* GaBP2 (P3m1, #156): r2SCAN+rVV10 hole eff. mass (directional harmonic avg.) 0.319 m₀
* ordered Sr0.5Ca1.5ZnN2 (Amm2, #38): PBEsol (remark: doubtful) hole eff. mass (directional harmonic avg.) 0.762 m₀